| Formula | System | Method | Remark | n-type Schottky barrier shift at the top interface with respect to the stoichiometric case [eV] |
|---|---|---|---|---|
| a shorted capacitor of polar (Pca21) Hf0.5Zr0.5O2 (001) between Ti-ended TiN(111) electrodes | 8 cation planes thick, ordered alloy, rock-salt TiN strained to fit the film, abrupt single-domain model, polarization counted from cubic fluorite, with La in place of all the outermost cations and 1/2 O removed for each outermost cation at its top interface, polarized away from the top interface | PBEsol on r2SCAN+rVV10 geometries | not checked against measurements; the film became distorted at an interface; the reference film became distorted at an interface | 0.82 |